- diffusion of N along the Σ3 (111) symmetric tilt grain boundary with a [11̄0] tilt axis in bcc W: r²SCAN (remark: this method missed its lab check) interstitial N migration energy along [11̄0] 2.37 eV, interstitial N migration energy along [112̄] 2.37 eV